DFT results

rhombohedral TiTaC2 (R-3m), -2.4% [1-100] uniaxial strain / GGA-PBE / volume 11 Å³ per atom
tetragonal ordered Ge0.5Si0.5O2 (I-4), biaxial ε∥ = +2.4%, (110) plane / revTPSS / effective mass of electrons 0.56 m0
tetragonal NiPtFe (I4mm) / r²SCAN / net magnetic moment μ 1.4 μB/atom
triclinic Li4H4SeSO10 (P1) / GGA-PBEsol / lattice parameter a 4.854 Å / b lattice parameter 5.543 Å / unit-cell parameter c 8.313 Å / ρ 2.349 g cm⁻³ / nearest-neighbor distance averaged over all atoms 1.470 Å / smallest first-neighbour distance of lithium 1.917 Å
trigonal Ca2AsCl (P3m1) / PBE+D3 / elastic tensor component C33 66.07 GPa / elastic tensor component C44 1.24 GPa
orthorhombic Si2GeO6 (C222), +0.8% [100] uniaxial strain / PET-OMat-S (machine-learned potential) / ΔE vs. the undeformed cell 0.370 meV per atom / stress along the uniaxial loading direction (positive for tension) 0.976 GPa
cubic Al3Mn (Pm-3m) / GGA-PBEsol / volume 14 Å³ per atom
cubic Ni3Zr (Pm-3m) / LDA / bulk modulus B 215 GPa
hexagonal vanadium(III) nitride (P6_3/mmc), biaxial ε∥ = -1%, (0001) plane / PET-OMat-S (machine-learned potential) / min. optical phonon freq. at Γ (imag. as negative) 238.9 cm⁻¹
monoclinic ordered PbSnS1.2Te0.8 (Cm), biaxial ε∥ = -1.2%, (100) plane / GGA-PBEsol / volume 27 Å³ per atom
BaMgSn2O6 (P4/mmm) / GGA-PBEsol / effective mass of electrons 0.19 m0
orthorhombic Sn8CuAu (C222), +1% [010] uniaxial strain / GGA-PBE (remark: doubtful: the k-mesh, or the interpolation on it, may be too coarse) / lattice parameter a 6.613 Å / unit-cell parameter c 6.513 Å / ρ 7.882 g cm⁻³ / nearest-neighbor distance averaged over all atoms 2.824 Å / smallest first-neighbour distance of tin 2.805 Å / distance from Sn to its farthest first-shell neighbor 3.136 Å
PtAgNiAl (Pmmm) / r²SCAN / ρ 11.54 g cm⁻³ / nearest-neighbor distance averaged over all atoms 2.637 Å / lattice parameter a 3.698 Å / b lattice parameter 3.760 Å / unit-cell parameter c 4.021 Å / mean bond length between the Ni site and its 12 nearest neighbours 2.707 Å
tetragonal SnTiPbSrO6 (P4mm), with the lattice vectors of BaSrTiSnO6 / HSE / calculated band gap Eg 3.2 eV
monoclinic TaY2AsO8 (Cm), biaxial ε∥ = -2%, (100) plane / GGA-PBE / volume 12 Å³ per atom
Ru2Si (P63/mmc), on the lattice of Ni2Si / GGA-PBE / nearest-neighbor distance averaged over all atoms 2.339 Å / avg. 1NN shell distance (Ru site) 2.530 Å